DFT results

At the r2SCAN+rVV10 level, CsAgZnCl5 [C2/c, #15] shows a field gradient Vzz (Cs) of 4.55 ×10²¹ V/m², a field gradient's asymmetry (Cs) of 0.13, a quadrupole coupling size (Cs) of 0.378 MHz, a highest NQR line (Cs) of 0.081 MHz, a field gradient Vzz (Ag) of -5.53 ×10²¹ V/m² and a field gradient's asymmetry (Ag) of 0.49.
According to r2SCAN+rVV10, SrLaCuSe3 [Cmcm, #63] has an energy above hull of 21 meV/atom, a cohesive energy of 4.89 eV/atom and a density of 5.59 g/cm³.
According to r²SCAN, SrY3Zn4 [P4/mmm, #123] has an absorption of a small sphere in water (400 to 700 nm) of 18 μm²/μm³ and an absorption of a small sphere in water (700 to 1350 nm) of 7.9 μm²/μm³.
At the r2SCAN+rVV10 level, La8P3Te3S [R-3m, #166] shows an electrons per atom (filled shells, La 5d) of 2.1, an electrons per atom (filled shells, La 4f) of 0.2, a band centre from the Fermi level (filled shells, La 4f) of -2.26 eV, an electrons per atom (filled shells, P 3p) of 3.7, a band centre from the Fermi level (filled shells, P 3p) of -2.66 eV and an electrons per atom (filled shells, Te 5s) of 1.6.
According to r2SCAN+rVV10, C14H20CoSi2 [P21] has a magnetisation of 0.034 T.
At the r²SCAN level, NiTi2S4 [C2/m] shows a magnetisation of 0.018 T and a spin polarisation at Fermi level of -55 %.
At the r2SCAN+rVV10 level, SrCaCdP2 [Cmc21, #36] shows an energy of formation of -1.1 eV per atom.
According to r2SCAN+rVV10, Hf4PTe5 [C2/m, #12] has a colour CIELAB (L*) of 73, a colour CIELAB (a*) of 0.00, a colour CIELAB (b*) of 10 and a colour CIELAB (C*) of 10.